Simulation summary

the gas-phase dissociation ZnMe(SMe) → Zn(SMe) + CH3; ωB97M-V//ωB97X-D3(BJ) (remark: not checked against measurements); D_0: 3.13 eV
Cl substituting for one Si atom at a depth of 0.6 Å in Co/Si-terminated CoSi(100), relaxed Cl position: off-site; BEEF-vdW on rescaled rev-vdW-DF2 geometries (remark: the same calculation in rev-vdW-DF2 missed its lab check on pure metals; the clean slab may be magnetic); energy to replace one silicon atom with chlorine, referred to gaseous HCl less half a molecule of H2 and to solid silicon: 1.30 eV
Pca2₁ HfO2 with 12.5% Ce on the cation sites, (001) film, 0% biaxial strain, Hf28Ce4O64 SQS cell, single domain, axis 1 = long axis, axis 3 ∥ P (fluorite reference); r2SCAN meta-GGA (remark: not checked against measurements); piezoelectric charge constant d33,f of a clamped film, perpendicular to the film plane: -3.64 pm/V
isolated Rb⁰–Cs⁰ atom pair, lowest electronic state found, head-on collision, vs. center-of-mass energy; scalar-relativistic PBE0 (remark: not checked against measurements); internuclear separation at closest approach for E = 1000 eV: 0.702 angstrom; internuclear separation at closest approach for E = 3000 eV: 0.4935 angstrom
isolated C⁰–N⁰ atom pair, lowest-lying state found, classical elastic scattering, repulsive part of the interaction, vs. relative kinetic energy; scalar-relativistic LDA (remark: not checked against measurements); momentum-transport cross section for collisions at 100 eV: 1.12 Å²; momentum-transport cross section for collisions at 300 eV: 0.573 Å²; momentum-transport cross section for collisions at 1000 eV: 0.203 Å²; momentum-transport cross section for collisions at 3000 eV: 0.0662 Å²
isolated Sr⁰–Lu⁰ atom pair, lowest state found, E(AB) − E(A) − E(B); scalar-relativistic ωB97M-V (remark: not checked against measurements); two-body interaction energy at 1.4 Å separation: 45.04 eV; two-body interaction energy at 1.5 Å separation: 31.53 eV; two-body interaction energy at 1.6 Å separation: 22.27 eV; two-body interaction energy at 1.8 Å separation: 11.58 eV; two-body interaction energy at 2 Å separation: 6.215 eV; two-body interaction energy at 2.2 Å separation: 3.564 eV
H-transfer step from adsorbed CH3C(CH2)C(C)CH2 to the Ru(10-15) surface, CH3C(CH2)C(C)CH2* → CH2C(C)C(CH2)CH2* + H*; RPBE//rev-vdW-DF2 (remark: not checked against measurements); reaction energy at infinite separation of the adsorbed species: 0.09 eV
α-quartz SiO2(0001) surface bearing 9.7 geminal silanols per nm², with 6.3 OH per nm² then replaced by Cl, reaction OH(surface) + 1/2 Cl2(g) → Cl(surface) + 1/2 O2(g) + 1/2 H2(g), A = 1.44 nm² per surface cell; RPBE//r2SCAN+rVV10 (remark: not checked against measurements); average reaction energy from zero to this coverage: 1.88 eV
cleavage of bromine from surface-bound AlBr2I, with AlBrI and Br both staying adsorbed, on Al3Ti(110) terminated by aluminum; rev-vdW-DF2; length of the breaking Al-Br bond in the transition state: 3.06 angstrom; imaginary frequency of the transition state (magnitude, rigid slab): 45 cm^-1; net charge on the adsorbate at the saddle point (Bader partitioning): -1.37 e; zero-point energy correction to the forward activation energy: -0.01 eV
HfO2 (Pca2₁), (111)-oriented layer strained biaxially by +1%, whole-crystal polarization flip where former spacer layers turn polar and former polar layers turn into spacers; DFT (PBEsol) (remark: the same calculation in r2SCAN+rVV10 missed its lab check; real films switch at far lower fields); theoretical intrinsic coercivity from the steepest slope of the polarization-reversal path, forward: 16.2 MV/cm; E_c (intrinsic, max. path slope, backward): 16.0 MV/cm
the reaction CH3CNCH2* → CH2CNCH2* + H* on Al/Rh-terminated RhAl(110); r2SCAN+rVV10//rev-vdW-DF2 (remark: the same calculation in rev-vdW-DF2 missed its lab check); forward activation barrier from the adsorbed reactant: 0.46 eV
gaseous Ru(CO)(PMe3), name: carbonyl(trimethylphosphine)ruthenium; ωB97M-V//ωB97X-D3(BJ) (remark: a ground state's spin is unsure); ΔE_elec(triplet − singlet): 0.04 eV
Si(110), with one F on each top Si atom, etch step (*Si)(*SiF)2SiF + H2O(g) + H2O(g) → (*Si)(*SiF)2Si(OH) + HF(g) + H2O(g) (H2O replacing F, with a second H2O as the proton's relay), 1.25 nm² cell; HSE06-D3(BJ)//r2SCAN+rVV10 with a ωB97M-V cluster correction (remark: r2SCAN+rVV10 missed its lab check on barriers; a higher saddle may lie on the way); activation energy E_a with respect to the adsorbed reactant state: 0.94 eV; transition-state energy minus the sum of the isolated reactant energies: -0.04 eV; ΔE‡_rev (adsorbed products → TS): 0.12 eV; effective activation energy E_a,eff (largest rise from any state to any subsequent state, desorption included): 1.18 eV
a-InGaZnO4 cooled at a rate of 270 × 10¹² K/s, Zn atom (bonded to 3 O; to 4 O without the defect; 2.43 Å from the defect) at an O vacancy holding one H (charge -1; as H on metal; the missing O was bonded to 1 In, 1 Ga and 2 Zn; nearest metals Ga at 1.9 Å, Zn at 2.4 Å, Zn at 2.5 Å, In at 2.9 Å and Ga at 3.4 Å); LAK on r2SCAN geometries (remark: such values missed their lab check; a learned potential made the glass; it may ionize in a larger cell; metals trap two of the electrons, and in HSE06 such forms are almost never as stable as charge +1); ⁶⁷Zn quadrupolar coupling constant C_Q: 60.0 MHz
monoclinic zirconium dioxide (P2_1/c, monoclinic), Zr-site Sn, charge +1, spin 1/2, about C1 symmetry, nucleus: O with 3 Zr at 2.05 to 2.22 Å, 2.65 Å from the atom with the most spin; r2SCAN on HSE06 geometries (remark: in a test radical the isotropic part was over 25% off the all-electron value); isotropic ¹⁷O hyperfine constant A_iso: -18.4 MHz; b(¹⁷O) in A∥ = a + 2b: -17.7 MHz
bare (110) face of molybdenum, reaction MoOF4 → MoOF3* + F* at a full inhibitor layer of butanethiol (bound by BuSH → C4H9S* + ½ H2; 5.9 per nm²), 1.54 nm² surface unit cell, gas-phase pressure of 10 Pa; transition-state theory on r2SCAN+rVV10 (remark: not checked against measurements; from a constrained structure, not a true saddle; the adsorbed precursor is ionized, so this holds only at about one per cell; the inhibitors move aside, over an unknown barrier; the product can fall back, so it assumes a further step that takes 1 s; the top may be a constrained point on the way into the layer; with estimated vibrations); common logarithm of the net per-site reaction rate in s⁻¹ at 250 °C, competition from other reactions ignored: -2.7; common logarithm of the net per-site reaction rate in s⁻¹ at 400 °C, competition from other reactions ignored: -2.2; common logarithm of the net per-site reaction rate in s⁻¹ at 550 °C, competition from other reactions ignored: -3.7